Calculated properties

Task: estimate the r2SCAN+D3(BJ) result for AlPdZr₂ (P4/mmm).
Answer: formation energy from the elements -0.57 eV per atom

Task: estimate the DFT-PBEsol result for Rh₄MoZr₅ (P4/mmm).
Answer: formation energy from the elements -0.63 eV per atom

Q: What does optB88-vdW give for Au2AlGaS4 (I222)?
A: The formation energy from the elements is -0.71 eV per atom.

Q: What does r2SCAN+SOC give for BiSn₃Cu₂Au₂ (P3m1) (remark: doubtful: it includes the strain energy of another functional's geometry)?
A: The formation energy from the elements is -0.03 eV per atom.

Q: What does GAM give for NiCo₄ (Immm) (remark: doubtful: it includes the strain energy of another functional's geometry)?
A: The formation energy from the elements is 0.04 eV per atom.

Q: What does SevenNet-l3i5 (machine-learned potential) give for TiZr₂Al₄O₁₂ (R-3)?
A: The formation energy from the elements is -3.00 eV per atom.

Q: What does DFT-PBEsol give for Sn₃PbTeSe₃ (Amm2)?
A: The formation energy from the elements is -0.42 eV per atom.

Q: What does PET-MAD-S 1.6 (machine-learned potential) give for Cu₂Pd₃V (P4/mmm)?
A: The formation energy from the elements is -0.19 eV per atom.

Task: estimate the DFT (LDA) result for TiLi₂K₂Se₄ (C222) (remark: doubtful: it includes the strain energy of another functional's geometry).
Answer: formation energy from the elements -1.25 eV per atom

Task: estimate the hybrid DFT (HSE06) result for SbVO4 (I41/a).
Answer: formation energy from the elements -1.82 eV per atom

Q: What does DFT (r2SCAN) give for GaAl₂In₅Ba₂ (P-4m2)?
A: The formation energy from the elements is -0.44 eV per atom.

Q: What does hybrid DFT (HSE06) give for Pb₂Sn₂TiTa₁₁ (C2) (remark: doubtful: it includes the strain energy of another functional's geometry)?
A: The formation energy from the elements is -0.01 eV per atom.

Task: estimate the r2SCAN+D3(BJ) result for a 2D form of HBiSe₂O₆ (Cmc2₁) (1 ML).
Answer: formation energy from the elements -0.96 eV per atom

Q: What does MS0 give for Sc4BiTe2Se (I4/mmm) (remark: doubtful: it includes the strain energy of another functional's geometry)?
A: The formation energy from the elements is -1.15 eV per atom.

Q: What does SevenNet-0 (machine-learned potential) give for BiYLa (I4/mmm)?
A: The formation energy from the elements is -0.68 eV per atom.

Q: What does AM05 give for CuAg₄ (P4/nmm) (remark: doubtful: it includes the strain energy of another functional's geometry)?
A: The formation energy from the elements is 0.06 eV per atom.